Relaxed structures from a DFT study of Fe on Ga's site in Ga3AlAs4 (P-43m)

They can include metastable forms and reference structures, such as a clean host or a free molecule. Learned potentials proposed many of the starting structures, and made any amorphous part.

A periodic cell (Al6As24FeGa17, charge -1, atomic moments summing to 3.5 μB), relaxed in r2SCAN with forces of up to 0.12 eV/Å left:
48
Lattice="-5.6712 -5.6712 5.6712 -5.6712 5.6712 5.6712 -5.6712 0 -11.3425" pbc="T T T"
As -7.088 -1.414 -9.922
Ga -8.503 -0.007 -8.472
As -9.933 -1.43 -7.072
As -7.066 1.417 -7.118
Ga -8.519 -2.871 -5.653
Al -11.357 -0.01 -5.653
Al -5.691 0 -5.681
Ga -8.491 2.8 -5.69
As -7.094 -1.419 -4.253
As -9.921 1.414 -4.251
As -9.947 -4.25 -4.221
As -12.74 -1.43 -4.227
Fe -11.342 -2.836 -2.832
Ga -5.682 -2.832 -2.832
Ga -8.509 -0.006 -2.81
Ga -2.833 0.01 -2.836
Ga -11.34 2.832 -2.835
As -15.587 -1.419 -1.418
As -9.939 -1.428 -1.442
As -4.254 -1.411 -1.417
As -12.76 1.414 -1.42
As -7.075 1.431 -1.419
As -9.921 4.258 -1.419
Ga -8.518 -2.815 -0.019
Al -16.99 0.001 0.012
Al -11.325 -0.009 -0.017
Al -5.668 0.01 0.004
Ga -8.506 2.842 -0.003
As -9.922 -4.257 1.407
As -12.748 -1.429 1.402
As -7.091 -1.41 1.417
As -9.929 1.426 1.418
As -4.243 1.411 1.42
As -7.084 4.259 1.418
Ga -11.329 -2.83 2.826
Ga -5.679 -2.83 2.844
Ga -14.179 -0.005 2.799
Ga -8.505 0.014 2.835
Ga -5.656 2.838 2.832
As -7.086 -4.257 4.265
As -9.918 -1.409 4.256
As -12.765 1.411 4.251
As -7.079 1.425 4.253
Ga -8.491 -2.815 5.688
Al -11.342 0.01 5.669
Ga -8.502 2.841 5.672
As -9.932 1.431 7.09
Ga -8.499 -0.007 8.48

A periodic cell (Al6As24FeGa17, charge +1), relaxed in r2SCAN:
48
Lattice="-5.6712 -5.6712 5.6712 -5.6712 5.6712 5.6712 -5.6712 0 -11.3425" pbc="T T T"
As -7.012 1.51 -7.175
Ga -8.518 -2.808 -5.67
Al -11.314 -0.012 -5.657
Al -5.637 0.029 -5.695
Ga -8.494 2.862 -5.672
As -7.08 -1.398 -4.282
As -9.916 1.425 -4.261
As -10.01 -4.152 -4.156
As -12.667 -1.506 -4.16
Ga -8.51 -0.01 -2.871
Fe -11.346 -2.829 -2.828
Ga -14.166 -0.013 -2.801
Ga -2.833 -0.005 -2.838
Ga -5.676 2.836 -2.818
Ga -11.341 2.853 -2.834
As -10.015 -1.506 -1.51
As -15.604 -1.394 -1.385
As -4.253 -1.422 -1.427
As -12.766 1.428 -1.406
As -7.105 1.395 -1.421
As -9.914 4.252 -1.411
Ga -8.513 -2.866 -0.019
Al -11.368 -0.012 -0.014
Al -5.674 -0.009 -0.008
Al -0.033 0.031 0.027
Ga -8.493 2.826 0.005
As -9.927 -4.243 1.427
As -12.768 -1.399 1.431
As -7.102 -1.426 1.395
As -1.425 -1.421 1.413
As -9.913 1.39 1.396
As -4.271 1.42 1.422
As -7.082 4.248 1.426
Ga -5.657 -2.842 2.814
Ga -8.502 -0.018 2.833
Ga -2.819 0.019 2.811
Ga -11.331 2.831 2.806
Ga -14.192 0.023 2.862
Ga -5.676 2.835 2.864
As -7.083 -4.243 4.243
As -4.246 -1.403 4.244
As -9.905 -1.423 4.275
As -12.737 1.419 4.25
As -7.091 1.389 4.272
Ga -8.494 -2.865 5.687
Al -11.335 -0.009 5.679
Ga -8.512 2.825 5.659
As -9.898 1.394 7.088

A periodic cell (Al6As24FeGa17, charge +1, atomic moments summing to 2.1 μB), relaxed in r2SCAN with forces of up to 0.27 eV/Å left:
48
Lattice="-5.6712 -5.6712 5.6712 -5.6712 5.6712 5.6712 -5.6712 0 -11.3425" pbc="T T T"
As -7.084 -1.397 -9.918
As -9.908 -1.412 -7.087
As -7.121 1.535 -7.117
As -9.947 4.282 -7.042
Ga -8.456 -2.831 -5.716
Al -5.643 0.059 -5.71
Al -11.36 -5.613 -5.633
Al -11.319 -0.044 -5.634
Ga -8.552 2.851 -5.629
As -7.07 -1.388 -4.304
As -9.889 -4.143 -4.217
As -12.734 -1.502 -4.153
As -9.942 1.412 -4.237
Ga -8.499 -0.017 -2.872
Fe -11.341 -2.901 -2.84
Ga -14.19 -0.012 -2.801
Ga -2.829 -0.008 -2.836
Ga -5.674 2.835 -2.826
Ga -11.34 2.853 -2.835
As -9.966 -1.503 -1.503
As -4.251 -1.426 -1.426
As -12.739 1.411 -1.436
As -7.104 1.402 -1.427
As -9.921 4.274 -1.426
Ga -8.489 -2.875 -0.011
Al -11.364 -0.039 -0.032
Al -5.677 -0.007 -0.01
Ga -8.504 2.838 -0.008
As -9.917 -4.242 1.426
As -12.767 -1.414 1.422
As -7.101 -1.418 1.402
As -9.917 1.388 1.383
As -4.285 1.416 1.425
As -7.082 4.242 1.426
Ga -5.661 -2.831 2.824
Ga -14.162 0.016 2.847
Ga -8.506 -0.006 2.835
Ga -2.839 0.02 2.82
Ga -11.332 2.841 2.795
Ga -5.679 2.836 2.876
As -7.086 -4.238 4.248
As -12.725 1.419 4.245
As -9.911 -1.419 4.269
As -7.09 1.383 4.29
Ga -8.521 -2.874 5.68
Al -11.333 -0.005 5.682
Ga -8.502 2.839 5.675
As -9.907 1.409 7.096

A periodic cell (Al6As24FeGa17, charge +1, atomic moments summing to 3.6 μB), relaxed in r2SCAN with forces of up to 0.15 eV/Å left:
48
Lattice="-5.6712 -5.6712 5.6712 -5.6712 5.6712 5.6712 -5.6712 0 -11.3425" pbc="T T T"
As -7.08 -1.399 -9.921
As -9.893 -1.407 -7.098
As -7.089 1.507 -7.089
Ga -8.454 -2.829 -5.717
Al -11.327 -0.035 -5.666
Al -5.631 0.045 -5.68
Ga -8.557 2.853 -5.629
As -7.061 -1.409 -4.287
As -9.924 -4.166 -4.239
As -12.761 -1.496 -4.243
As -9.946 1.394 -4.236
Ga -8.5 -0.035 -2.866
Fe -11.342 -2.837 -2.833
Ga -14.182 -0.033 -2.813
Ga -2.827 -0.011 -2.837
Ga -5.695 2.83 -2.832
Ga -11.341 2.851 -2.836
As -9.929 -1.495 -1.416
As -4.244 -1.42 -1.414
As -12.737 1.396 -1.438
As -7.109 1.393 -1.423
As -9.926 4.269 -1.422
Ga -8.462 -2.857 0.033
Al -11.358 -0.032 -0.003
Al -5.675 -0.009 -0.005
Ga -8.506 2.836 -0.011
As -9.913 -4.238 1.438
As -12.788 -1.408 1.432
As -7.076 -1.414 1.429
As -9.917 1.399 1.392
As -4.279 1.426 1.411
As -7.088 4.246 1.414
Ga -5.644 -2.837 2.828
Ga -8.508 -0.002 2.835
Ga -2.826 0.037 2.802
Ga -11.316 2.834 2.822
Ga -14.178 0.033 2.865
Ga -5.691 2.831 2.853
As -7.091 -4.235 4.238
As -9.938 -1.416 4.242
As -12.731 1.426 4.259
As -7.093 1.395 4.278
As -4.283 4.266 4.283
Ga -8.546 -2.855 5.636
Al -5.699 -5.624 5.68
Al -11.334 -0.005 5.677
Ga -8.501 2.838 5.679
As -9.901 1.399 7.094

A periodic cell (Al6As24FeGa17, charge +3, atomic moments summing to 2.3 μB), relaxed in r2SCAN:
48
Lattice="-5.6712 -5.6712 5.6712 -5.6712 5.6712 5.6712 -5.6712 0 -11.3425" pbc="T T T"
As -7.071 1.474 -7.132
Ga -8.481 -2.773 -5.702
Al -11.308 0 -5.675
Al -5.61 0.026 -5.677
Ga -8.525 2.896 -5.645
As -7.072 -1.397 -4.273
As -9.923 1.421 -4.263
As -9.956 -4.181 -4.195
As -12.735 -1.48 -4.212
Ga -8.483 0.017 -2.89
Fe -11.348 -2.829 -2.826
Ga -14.194 0.014 -2.783
Ga -2.831 -0.024 -2.839
Ga -11.34 2.844 -2.836
Ga -5.677 2.83 -2.816
As -9.947 -1.476 -1.457
As -15.612 -1.393 -1.394
As -4.243 -1.425 -1.416
As -12.759 1.424 -1.406
As -7.101 1.401 -1.417
As -9.924 4.247 -1.412
Ga -8.473 -2.891 0.027
Al -11.376 0 0.007
Al -5.673 -0.02 -0.013
Al -0.06 0.026 0.007
Ga -8.494 2.818 0.008
As -9.92 -4.239 1.442
As -12.766 -1.399 1.439
As -7.09 -1.417 1.408
As -9.907 1.391 1.405
As -4.281 1.426 1.417
As -7.087 4.245 1.418
Ga -5.654 -2.844 2.812
Ga -8.502 -0.025 2.832
Ga -2.836 0.001 2.768
Ga -11.318 2.83 2.813
Ga -14.174 0.004 2.905
Ga -5.689 2.832 2.856
As -7.088 -4.237 4.23
As -4.25 -1.402 4.241
As -9.919 -1.414 4.258
As -12.726 1.428 4.253
As -7.094 1.39 4.264
Ga -8.538 -2.889 5.64
Al -11.336 -0.019 5.684
Ga -8.51 2.813 5.657
As -9.906 1.399 7.084
As -7.088 4.245 7.083

A periodic cell (Al6As24FeGa17, charge -3, atomic moments summing to 2.4 μB), relaxed in r2SCAN with forces of up to 0.12 eV/Å left:
48
Lattice="-5.6712 -5.6712 5.6712 -5.6712 5.6712 5.6712 -5.6712 0 -11.3425" pbc="T T T"
As -7.083 -1.394 -9.912
Ga -8.496 0.01 -8.433
As -9.926 -1.437 -7.05
As -7.038 1.445 -7.133
As -9.916 4.241 -7.086
Al -5.715 0.011 -5.687
Ga -8.496 2.756 -5.706
Ga -8.516 -2.912 -5.637
As -7.09 -1.43 -4.253
As -9.974 -4.226 -4.206
As -12.731 -1.455 -4.225
As -9.937 1.399 -4.244
Fe -11.342 -2.818 -2.836
Ga -5.689 -2.831 -2.817
Ga -8.521 -0.025 -2.793
Ga -2.834 0.004 -2.835
Ga -11.339 2.823 -2.833
As -7.108 -4.265 -1.416
As -9.948 -1.458 -1.444
As -4.258 -1.4 -1.4
As -12.747 1.4 -1.426
As -7.067 1.438 -1.421
As -9.924 4.278 -1.427
Ga -8.511 -2.787 -0.017
Al -16.966 0.01 0.018
Al -11.3 -0.022 -0.026
Al -5.67 0.016 0.019
Ga -8.515 2.849 -0.011
As -9.914 -4.264 1.395
As -12.756 -1.44 1.374
As -7.074 -1.409 1.441
As -9.937 1.431 1.423
As -4.229 1.408 1.417
As -7.081 4.269 1.404
Ga -11.332 -2.828 2.799
Ga -14.182 0.01 2.761
Ga -8.505 0.013 2.836
Ga -5.648 2.842 2.82
Ga -5.675 -2.829 2.87
As -9.94 -1.407 4.233
As -7.074 1.432 4.246
As -7.094 -4.264 4.272
Ga -8.495 -2.784 5.686
Al -11.341 0.015 5.658
Al -5.71 -0.023 5.695
Ga -8.492 2.853 5.682
As -9.94 1.438 7.088
Ga -8.49 -0.025 8.461

A periodic cell (Al6As24FeGa17, charge -2, atomic moments summing to 2.7 μB), relaxed in r2SCAN with forces of up to 0.12 eV/Å left:
48
Lattice="-5.6712 -5.6712 5.6712 -5.6712 5.6712 5.6712 -5.6712 0 -11.3425" pbc="T T T"
As -7.08 -1.404 -9.92
Ga -8.482 0.011 -8.446
As -9.925 -1.424 -7.068
As -7.031 1.449 -7.127
Al -5.719 0.002 -5.679
Ga -8.483 2.776 -5.697
Ga -8.523 -2.893 -5.649
As -9.928 1.408 -4.251
As -4.256 1.41 -4.265
As -9.975 -4.218 -4.215
As -12.703 -1.461 -4.216
As -7.105 -1.425 -4.244
Fe -11.34 -2.839 -2.837
Ga -5.692 -2.836 -2.829
Ga -8.538 -0.023 -2.792
Ga -2.833 0.016 -2.836
Ga -11.34 2.825 -2.835
As -9.977 -1.461 -1.457
As -7.11 -4.257 -1.415
As -15.574 -1.422 -1.422
As -4.254 -1.413 -1.417
As -12.751 1.406 -1.421
As -7.077 1.426 -1.418
As -9.93 4.268 -1.421
Ga -8.537 -2.791 -0.02
Al -16.963 0.005 0.013
Al -11.306 -0.018 -0.023
Al -5.662 0.013 0.011
Ga -8.511 2.848 -0.013
As -12.757 -1.424 1.393
As -7.084 -1.412 1.424
As -9.927 1.432 1.421
As -4.229 1.413 1.417
As -7.082 4.256 1.42
Ga -11.342 -2.827 2.816
Ga -14.199 0.011 2.774
Ga -8.507 0.012 2.836
Ga -5.644 2.836 2.833
Ga -5.67 -2.829 2.853
As -7.082 1.43 4.25
As -7.084 -4.26 4.268
As -9.929 -1.412 4.25
Ga -8.475 -2.79 5.693
Al -11.349 0.014 5.663
Al -5.702 -0.018 5.693
Ga -8.498 2.847 5.682
As -9.931 1.426 7.088
Ga -8.471 -0.024 8.46

A periodic cell (Al6As24FeGa17, atomic moments summing to 4.2 μB), relaxed in r2SCAN:
48
Lattice="-5.6712 -5.6712 5.6712 -5.6712 5.6712 5.6712 -5.6712 0 -11.3425" pbc="T T T"
Al -5.672 0.001 -11.339
Ga -8.501 -0.003 -8.506
As -9.924 -1.418 -7.085
As -7.069 1.426 -7.104
Ga -8.507 -2.843 -5.671
Al -11.341 -0.004 -5.667
Al -5.668 0 -5.673
Ga -8.503 2.827 -5.672
As -7.09 -1.416 -4.257
As -9.924 1.415 -4.253
As -9.945 -4.241 -4.234
As -12.743 -1.433 -4.24
Fe -11.343 -2.837 -2.832
Ga -5.67 -2.833 -2.838
Ga -8.504 0 -2.835
Ga -2.833 0.002 -2.836
Ga -11.339 2.838 -2.835
As -15.591 -1.414 -1.413
As -9.938 -1.43 -1.43
As -4.253 -1.415 -1.418
As -12.757 1.417 -1.416
As -7.083 1.417 -1.416
As -9.92 4.253 -1.415
Ga -8.505 -2.833 -0.001
Al -11.341 -0.003 -0.003
Al -5.668 0 0.001
Ga -8.502 2.835 0
As -9.923 -4.253 1.417
As -12.758 -1.418 1.416
As -7.087 -1.413 1.418
As -9.923 1.417 1.415
As -4.253 1.417 1.419
As -7.085 4.255 1.419
Ga -11.339 -2.833 2.835
Ga -5.668 -2.835 2.835
Ga -14.178 -0.001 2.834
Ga -8.505 0.005 2.835
Ga -5.667 2.839 2.838
As -7.085 -4.252 4.253
As -9.923 -1.411 4.254
As -12.756 1.418 4.253
As -7.084 1.417 4.256
Ga -8.506 -2.835 5.67
Al -11.343 0.001 5.672
Ga -8.506 2.835 5.668
As -9.923 1.417 7.086
As -7.088 4.25 7.087
Ga -8.503 0 8.505

A periodic cell (Al6As24FeGa17, charge +2, atomic moments summing to 1.5 μB), relaxed in r2SCAN:
48
Lattice="-5.6712 -5.6712 5.6712 -5.6712 5.6712 5.6712 -5.6712 0 -11.3425" pbc="T T T"
As -7.078 1.489 -7.15
Ga -8.492 -2.789 -5.689
Al -11.306 -0.013 -5.658
Al -5.616 0.035 -5.694
Ga -8.519 2.878 -5.654
As -7.073 -1.385 -4.284
As -9.92 1.422 -4.257
As -9.948 -4.167 -4.179
As -12.729 -1.494 -4.183
Ga -8.492 0.011 -2.877
Fe -11.346 -2.835 -2.824
Ga -14.186 0.008 -2.795
Ga -2.832 -0.017 -2.839
Ga -11.342 2.846 -2.834
Ga -5.669 2.835 -2.821
As -9.951 -1.491 -1.484
As -15.61 -1.383 -1.383
As -4.248 -1.428 -1.424
As -12.764 1.426 -1.41
As -7.101 1.41 -1.425
As -9.917 4.25 -1.415
Ga -8.478 -2.881 0.006
Al -11.378 -0.014 -0.011
Al -5.681 -0.017 -0.02
Al -0.053 0.036 0.025
Ga -8.499 2.822 0.007
As -9.915 -4.239 1.43
As -12.768 -1.405 1.434
As -7.095 -1.421 1.405
As -9.915 1.384 1.398
As -4.283 1.415 1.412
As -7.084 4.241 1.424
Ga -5.664 -2.843 2.817
Ga -8.5 -0.018 2.833
Ga -2.839 0.007 2.787
Ga -11.329 2.831 2.805
Ga -14.174 0.012 2.885
Ga -5.677 2.833 2.863
As -7.094 -4.239 4.241
As -4.248 -1.407 4.244
As -9.912 -1.415 4.261
As -12.722 1.415 4.256
As -7.087 1.385 4.271
Ga -8.529 -2.877 5.661
Al -11.328 -0.017 5.69
Ga -8.506 2.819 5.657
As -9.904 1.407 7.091
As -7.095 4.249 7.088

A periodic cell (Al6As24FeGa17, charge +2, atomic moments summing to 3 μB), relaxed in r2SCAN:
48
Lattice="-5.6712 -5.6712 5.6712 -5.6712 5.6712 5.6712 -5.6712 0 -11.3425" pbc="T T T"
As -7.078 -1.4 -9.922
As -9.909 -1.405 -7.093
As -7.107 1.51 -7.092
As -9.941 4.265 -7.064
Ga -8.459 -2.82 -5.723
Al -11.317 -0.022 -5.664
Al -5.639 0.031 -5.687
Ga -8.548 2.865 -5.624
As -7.075 -1.407 -4.285
As -9.912 -4.161 -4.238
As -12.756 -1.469 -4.217
As -9.943 1.411 -4.243
As -4.254 1.419 -4.238
Ga -8.493 -0.011 -2.882
Fe -11.34 -2.858 -2.833
Ga -14.192 -0.009 -2.799
Ga -2.827 -0.017 -2.837
Ga -11.341 2.849 -2.834
Ga -5.681 2.829 -2.828
As -9.94 -1.462 -1.438
As -4.244 -1.424 -1.416
As -12.739 1.409 -1.431
As -7.103 1.397 -1.425
As -9.925 4.271 -1.423
Ga -8.48 -2.885 0.026
Al -11.366 -0.018 0
Al -5.67 -0.01 -0.009
Ga -8.504 2.831 -0.01
As -12.769 -1.405 1.432
As -7.089 -1.412 1.411
As -9.914 1.401 1.401
As -4.272 1.42 1.418
As -7.087 4.242 1.417
Ga -5.656 -2.835 2.825
Ga -8.509 -0.012 2.835
Ga -2.831 0.016 2.802
Ga -11.327 2.838 2.819
Ga -14.171 0.016 2.862
Ga -5.682 2.832 2.854
As -7.077 -4.247 4.242
As -9.926 -1.415 4.26
As -12.739 1.425 4.251
As -7.093 1.395 4.273
Ga -8.53 -2.885 5.642
Al -5.688 -5.64 5.685
Al -11.341 -0.007 5.681
Ga -8.502 2.831 5.676
As -9.91 1.406 7.094

A periodic cell (Al12As48FeGa35, charge -1, atomic moments summing to 3.5 μB), relaxed in r2SCAN:
96
Lattice="5.6712 11.3425 5.6712 5.6712 5.6712 -11.3425 -5.6712 11.3425 -5.6712" pbc="T T T"
As 1.41 18.447 -15.574
Ga 2.833 11.339 -14.174
Ga 0.001 14.19 -14.176
Ga 2.833 22.673 -14.148
As 4.252 12.755 -12.752
As 1.417 15.608 -12.758
As 4.248 18.425 -12.761
Al -0.028 17.027 -11.362
Ga 2.829 19.876 -11.36
Ga 2.843 8.53 -11.329
Al 5.646 11.319 -11.323
Ga 2.827 14.179 -11.346
As 4.265 9.899 -9.904
As 7.086 12.741 -9.922
As 1.407 12.764 -9.929
As -1.419 15.596 -9.927
As 4.256 15.594 -9.928
As 1.415 18.43 -9.945
As 4.264 21.268 -9.925
As 7.089 24.104 -9.921
Ga 2.841 5.676 -8.475
Ga 0.009 8.504 -8.511
Fe 5.672 8.5 -8.507
Ga -2.829 11.34 -8.502
Ga 2.841 11.328 -8.54
Ga -0.003 14.179 -8.512
Ga 5.672 14.166 -8.508
Ga 2.828 17.015 -8.52
Ga 5.671 19.848 -8.507
Ga 2.836 22.685 -8.514
As 4.262 7.106 -7.111
As 1.424 9.922 -7.091
As 7.077 9.903 -7.113
As 4.254 12.744 -7.095
As -1.404 12.757 -7.092
As 1.417 15.597 -7.09
As 7.088 15.592 -7.087
As 4.252 18.424 -7.091
As 9.924 18.425 -7.073
As 1.411 21.266 -7.095
As 7.078 21.266 -7.09
As 4.252 24.102 -7.092
Ga -2.829 8.507 -5.668
Ga 2.838 8.471 -5.685
Al 0.007 11.331 -5.678
Al 5.695 11.322 -5.694
Al -5.645 11.357 -5.65
Ga -2.841 14.144 -5.658
Ga 2.838 14.167 -5.681
Ga 8.517 14.179 -5.664
Al -0.006 17.004 -5.672
Al 5.677 17.015 -5.671
Ga 2.833 19.847 -5.677
Al 5.668 22.686 -5.675
As -1.4 9.915 -4.253
As 4.256 9.918 -4.273
As 1.417 12.753 -4.257
As 7.081 12.758 -4.259
As -1.421 15.595 -4.255
As 4.252 15.595 -4.263
As 9.926 15.608 -4.252
As 1.416 18.423 -4.259
As 7.095 18.423 -4.255
As 4.254 21.264 -4.258
As 1.408 7.079 -4.247
Ga -2.84 11.344 -2.866
Ga 0 2.829 -2.819
Ga 2.825 5.658 -2.83
Ga 0 8.492 -2.828
Ga 5.668 8.499 -2.85
Ga 2.839 11.324 -2.846
Ga -0.007 14.171 -2.838
Ga 5.662 14.17 -2.838
Ga 2.838 17.009 -2.835
Ga 0.011 19.852 -2.834
As 1.415 4.247 -1.4
As 4.252 7.083 -1.419
As 1.417 9.92 -1.414
As 4.248 12.746 -1.419
As 1.414 15.593 -1.417
As 7.071 15.586 -1.417
As -1.404 18.438 -1.417
As 4.256 18.428 -1.418
As 1.419 21.27 -1.413
Ga 2.829 8.493 0.008
Al -0.006 11.341 -0.007
Al 5.672 11.339 0.001
Ga 2.835 14.172 0.001
Ga 8.502 14.178 -0.001
Al 0.004 17.017 0.002
Al 5.667 17.006 0.005
As 4.255 9.921 1.415
As 1.415 12.751 1.417
As 7.087 12.756 1.421
As 4.253 15.589 1.422
Ga 2.841 11.341 2.842

A periodic cell (Al12As48FeGa35, charge -2, atomic moments summing to 2.7 μB), relaxed in r2SCAN:
96
Lattice="5.6712 11.3425 5.6712 5.6712 5.6712 -11.3425 -5.6712 11.3425 -5.6712" pbc="T T T"
As 1.369 18.461 -15.559
Ga 2.83 11.342 -14.172
Ga 0.007 14.193 -14.174
Ga 2.811 22.648 -14.124
As 1.42 15.617 -12.763
As 4.241 18.423 -12.759
Ga 2.822 14.18 -11.358
Al -0.039 17.027 -11.363
Ga 2.81 19.893 -11.375
Ga 2.872 8.547 -11.31
Al 0.009 11.344 -11.35
Al 5.633 11.315 -11.323
As 4.312 9.882 -9.888
As 7.088 12.731 -9.92
As 1.416 12.762 -9.93
As -1.416 15.589 -9.92
As 4.255 15.589 -9.93
As 1.419 18.426 -9.945
As 7.084 18.421 -9.925
As 4.262 21.262 -9.927
Ga 2.865 11.308 -8.564
Ga 2.866 5.694 -8.456
Ga 0.028 8.501 -8.507
Fe 5.676 8.498 -8.506
Ga -2.816 11.329 -8.501
Ga 0 14.169 -8.515
Ga 5.674 14.158 -8.509
Ga 2.829 17.015 -8.52
Ga -0.003 19.836 -8.524
Ga 5.674 19.854 -8.506
Ga 2.844 22.686 -8.512
As 4.31 7.118 -7.127
As 1.445 9.917 -7.09
As 7.035 9.885 -7.122
As 4.257 12.737 -7.094
As -1.401 12.754 -7.092
As 1.419 15.592 -7.09
As 7.092 15.585 -7.085
As 4.258 18.422 -7.09
As 9.926 18.422 -7.074
As 1.414 21.264 -7.096
As 7.088 21.257 -7.087
As 4.255 24.105 -7.087
Ga 2.829 2.836 -5.667
Al 0.003 5.657 -5.659
Ga 2.866 8.444 -5.699
Ga -2.818 8.506 -5.675
Al 0.015 11.321 -5.691
Al 5.712 11.322 -5.69
Al -5.628 11.357 -5.651
Ga 2.843 14.16 -5.684
Ga 8.528 14.18 -5.656
Al -0.011 16.993 -5.669
Al 5.688 17.015 -5.665
Ga 2.837 19.845 -5.676
Ga -2.858 14.116 -5.643
As -1.397 9.919 -4.259
As 4.261 9.916 -4.274
As 1.418 12.748 -4.259
As -1.431 15.591 -4.255
As 4.258 15.591 -4.261
As 1.419 18.415 -4.262
As 7.107 18.423 -4.256
As 4.268 21.258 -4.263
As 1.413 7.08 -4.247
As 7.085 12.764 -4.248
As 9.933 15.611 -4.25
Ga -2.855 11.363 -2.893
Ga 0.005 2.826 -2.815
Ga 2.821 5.65 -2.831
Ga -0.003 8.492 -2.838
Ga 2.842 11.315 -2.849
Ga -0.017 14.164 -2.842
Ga 5.67 14.172 -2.827
Ga 2.842 17.002 -2.833
Ga 0.015 19.843 -2.833
As 1.419 4.244 -1.395
As -1.415 7.087 -1.417
As 4.251 7.077 -1.417
As 1.417 9.915 -1.415
As 4.249 12.742 -1.417
As 1.411 15.587 -1.418
As 7.079 15.591 -1.416
As -1.406 18.433 -1.42
As 4.268 18.419 -1.42
As 1.423 21.261 -1.419
Ga 2.825 8.484 0.012
Al -0.009 11.34 -0.011
Al 5.676 11.335 0.004
Ga 2.835 14.169 0.003
Al 0.003 17.017 0.003
As 4.257 9.915 1.416
As 7.094 12.747 1.426
As 4.252 15.586 1.427
As 1.422 18.435 1.414
Ga 2.844 11.34 2.844

A periodic cell (Al12As48FeGa35, atomic moments summing to 4.2 μB), relaxed in r2SCAN:
96
Lattice="5.6712 11.3425 5.6712 5.6712 5.6712 -11.3425 -5.6712 11.3425 -5.6712" pbc="T T T"
As 1.4 18.445 -15.58
Ga 0 14.176 -14.177
Ga 2.83 17.014 -14.181
As 4.25 12.756 -12.754
As 1.412 15.597 -12.759
As 4.251 24.099 -12.76
Ga 2.837 8.504 -11.339
Al 5.666 11.337 -11.337
Ga 2.834 14.181 -11.341
Al -0.005 17.018 -11.348
Ga 2.835 19.846 -11.343
As 4.265 9.911 -9.912
As 1.419 12.755 -9.929
As 7.086 12.757 -9.924
As -1.415 15.596 -9.928
As 4.256 15.597 -9.925
As 1.412 18.429 -9.924
As 7.088 18.429 -9.924
As 4.254 21.268 -9.926
Ga 2.837 5.672 -8.502
Fe 5.669 8.508 -8.507
Ga -2.835 11.341 -8.504
Ga 2.837 11.339 -8.505
Ga 8.504 11.336 -8.507
Ga 0 14.174 -8.51
Ga 5.672 14.177 -8.504
Ga 2.834 17.011 -8.507
Ga 5.672 19.847 -8.504
Ga 2.835 22.684 -8.505
As 4.269 7.101 -7.106
As 1.414 9.924 -7.085
As 7.076 9.907 -7.101
As -1.416 12.758 -7.086
As 4.255 12.758 -7.087
As 1.411 15.595 -7.09
As 7.088 15.596 -7.085
As 4.253 18.429 -7.088
As 1.413 21.267 -7.088
As 7.089 21.268 -7.085
As 4.252 24.103 -7.085
Al -0.001 5.671 -5.669
Ga -2.833 8.506 -5.67
Ga 2.837 8.499 -5.677
Al -5.666 11.346 -5.666
Al -0.002 11.341 -5.669
Al 5.675 11.334 -5.678
Ga -2.838 14.172 -5.666
Ga 2.833 14.177 -5.674
Ga 8.509 14.179 -5.668
Al -0.002 17.013 -5.672
Al 5.67 17.012 -5.672
Ga 2.833 19.848 -5.672
Al 5.67 22.685 -5.672
As 1.417 7.086 -4.252
As 4.252 9.923 -4.26
As 1.416 12.757 -4.256
As 7.087 12.755 -4.258
As -1.415 15.595 -4.257
As 4.255 15.595 -4.256
As 9.929 15.6 -4.252
As 1.415 18.428 -4.254
As 7.084 18.427 -4.253
As 4.254 21.269 -4.257
As -1.415 9.924 -4.25
Ga 0.003 2.834 -2.834
Ga 2.835 5.667 -2.834
Ga 0 8.502 -2.83
Ga 5.666 8.506 -2.836
Ga 2.836 11.34 -2.837
Ga 0.001 14.177 -2.835
Ga 5.669 14.174 -2.838
Ga 2.835 17.011 -2.835
Ga 0 19.848 -2.834
Ga 5.668 19.849 -2.836
As 1.416 4.252 -1.411
As 4.251 7.086 -1.416
As 1.415 9.924 -1.417
As -1.415 12.755 -1.418
As 4.252 12.758 -1.417
As 1.415 15.597 -1.414
As 7.082 15.597 -1.417
As 4.254 18.427 -1.416
As 1.416 21.268 -1.414
Ga 2.834 8.505 0.002
Al 0 11.341 0.001
Al 5.669 11.341 -0.001
Ga 2.836 14.177 0.002
Ga 8.501 14.178 0.001
Al -0.002 17.014 0
As 4.256 9.924 1.417
As 7.086 12.754 1.417
As 4.255 15.596 1.417
As 1.417 18.43 1.416
Ga 2.836 11.339 2.836
Ga 2.835 17.012 2.835
As 4.256 12.757 4.255

A periodic cell (Al6As24FeGa17, charge +1, net moment 4 μB), relaxed in HSE06 with forces of up to 0.13 eV/Å left:
48
Lattice="-5.6712 -5.6712 5.6712 -5.6712 5.6712 5.6712 -5.6712 0 -11.3425" pbc="T T T"
As -7.078 -1.4 -9.925
As -9.91 -1.41 -7.087
As -7.106 1.459 -7.052
Ga -8.465 -2.829 -5.705
Al -5.621 0.026 -5.673
Ga -8.546 2.866 -5.639
As -7.07 -1.409 -4.277
As -9.903 -4.207 -4.248
As -9.948 1.405 -4.245
Ga -8.509 -0.022 -2.873
Fe -11.343 -2.836 -2.841
Ga -14.183 -0.009 -2.825
Ga -2.821 -0.015 -2.833
Ga -5.685 2.824 -2.836
Ga -11.342 2.852 -2.834
As -9.924 -1.459 -1.382
As -4.246 -1.416 -1.411
As -12.744 1.408 -1.436
As -7.107 1.39 -1.42
As -9.917 4.264 -1.424
Ga -8.471 -2.864 0.028
Al -11.363 -0.011 0.004
Al -5.677 -0.014 -0.002
Ga -8.509 2.831 -0.007
As -9.91 -4.251 1.44
As -12.771 -1.416 1.429
As -7.086 -1.418 1.428
As -9.925 1.404 1.401
As -4.272 1.419 1.405
As -7.083 4.243 1.41
Ga -5.653 -2.836 2.829
Ga -14.169 0.023 2.847
Ga -8.512 -0.003 2.835
Ga -2.828 0.026 2.806
Ga -11.318 2.837 2.834
Ga -5.682 2.831 2.843
As -7.086 -4.24 4.246
As -9.937 -1.422 4.244
As -12.736 1.42 4.257
As -7.089 1.404 4.261
As -4.274 4.267 4.263
Ga -8.53 -2.847 5.644
Al -5.682 -5.635 5.675
Al -11.333 -0.006 5.675
Al -5.67 -0.016 5.668
Ga -8.5 2.834 5.673
As -7.104 -1.45 7.09
As -9.912 1.41 7.09
